Computed values

monoclinic ZrO$_2$, substitutional Cr impurity at the Zr site (Cr$_{\mathrm{Zr}}$), charge 0, spin 1, about C1 symmetry, nucleus: Cr with 6 O at 1.79 to 2.33 Å, part of the defect and with the most spin / hybrid DFT (HSE06) (remark: transition-metal guests' couplings missed their lab check; the orbital term is left out, and may be large) / A$_{iso}$(⁵³Cr): 29.2 MHz / anisotropic hyperfine constant b of ⁵³Cr (A∥ = a + 2b): -12.7 MHz